Simulation summary

At the HISS level, Y on Hf's site in HfZrO4 in Pc (net spin 2 μB at charge +1 and 1 μB at charge 0, in a metastable form at charge 0) (remark: the same atoms are lower as another defect; such values missed their lab check) shows an E_rel (q = +1, from the q = 0 geometry) of 1.27 eV, a Huang-Rhys parameter for charge state +1, from the relaxed geometry of charge state 0 of 39, an accepting-mode phonon energy ħΩ for charge state +1, along the +1/0 configuration coordinate of 28 meV, an E_rel (q = 0, from the q = +1 geometry) of 1.43 eV, a Huang-Rhys parameter for charge state 0, from the relaxed geometry of charge state +1 of 42 and an accepting-mode phonon energy ħΩ for charge state 0, along the +1/0 configuration coordinate of 30 meV.
At the r2SCAN+rVV10 level, a shorted capacitor of polar (Pca21) Hf0.5Zr0.5O2 (111) between Ru(0001) electrodes (6 cation planes thick, ordered alloy, hcp Ru strained to fit the film, abrupt single-domain model, polarization counted from cubic fluorite, polarized from bottom to top, with one added H atom just under cation plane 2 from the bottom (by its place in the cubic fluorite), one per 45 Å², neutral cell) (remark: not checked against measurements) shows a distance from the added H to the nearest Zr (after relaxation) of 2.29 Å, a distance from the added H to the nearest O (after relaxation) of 1.02 Å and a distance from the added H to the nearest Hf (after relaxation) of 2.47 Å.
According to PBEsol + harmonic transition-state theory on rescaled r2SCAN geometries and vibrations, interstitial S diffusion in Al1 Ni1 in Pm3̄m (at 1 bar S₂, assuming a dilute solution and no compound formation) (remark: not checked against measurements; the small cell strains the saddle, raising its energy) has a log₁₀[Φ/(atoms m⁻¹ s⁻¹)] at 100 °C of -28.7, a log₁₀[Φ/(atoms m⁻¹ s⁻¹)] at 400 °C of -8.0 and a log₁₀[Φ/(atoms m⁻¹ s⁻¹)] at 800 °C of 1.5.
At the r2SCAN level, an O atom (bonded to 2 In and 1 Zn; 3.26 Å from the defect) at interstitial H (charge -1; as a hydroxyl; nearest metals In at 2.5 Å, In at 2.6 Å, Zn at 2.6 Å, Zn at 2.8 Å and In at 2.9 Å) in amorphous In-Ga-Zn oxide (In:Ga:Zn = 1:1:2) (remark: such values missed their lab check; a learned potential made the glass; metals trap two of the electrons, and in HSE06 such forms are almost never as stable as charge +1) shows a ¹⁷O C_Q of 6.49 MHz and a ηQ of 0.11.